am-InGaZnO4, O atom (bonded to 1 In, 1 Ga and 1 Zn; 3.06 Å from the defect) at an O vacancy holding one H (charge -1; as H on metal; the missing O was bonded to 3 In and 1 Ga; nearest metals In at 1.6 Å, In at 1.8 Å, In at 2.2 Å, Zn at 3.5 Å and Ga at 3.6 Å) by r²SCAN (remark: such values missed their lab check; a learned potential made the glass; metals trap two of the electrons, and in HSE06 such forms are almost never as stable as charge +1; the sign means little, as η is near 1) -> ¹⁷O quadrupole coupling C_Q (eQV_zz/h) 4.82 MHz, ηQ 0.96